BAs (F-43m) with Si replacing 1.56% of the As atoms (5.7×10²⁰ cm⁻³), periodic array of neutral dopants, at the undoped r2SCAN lattice, no spin-orbit coupling
functional: r²SCAN
remark: not checked against measurements
free-hole density normalized to the dopant density (p/N_dop): 1